r²SCAN+rVV10 run on single Sr atom on freestanding graphene with a double vacancy, in its adsorbed configuration finished: net atomic charge of Sr from Bader analysis = 1.53 e, m_Hirshfeld(Sr) = 0.00 μB, net spin magnetization = 0 μB, shortest Sr–C interatomic distance = 2.62 Å
r²SCAN+rVV10 run on one Sr atom on free-standing pristine monolayer 1H-MoTe2, where it lands finished: net atomic charge of Sr from Bader analysis = 1.15 e, m_Hirshfeld(Sr) = 0.48 μB, net spin magnetization = 2 μB, shortest Sr–Te interatomic distance = 3.18 Å